TaRhGe (Pnma), (010) surface, 5.7 Å film by r2SCAN meta-GGA => electron work function 4.72 eV
(010) LaCoAl surface (C2/m, #12), 6.6 Å film by WC => electron work function 2.76 eV
Ir₂Rh, slab model of the (001) surface, about 11 Å thick by HSE06 hybrid DFT => electron work function 5.46 eV
Sc5MoN6 (C2/m), (010) surface, 9.3 Å film by r2SCAN+SOC => electron work function 2.47 eV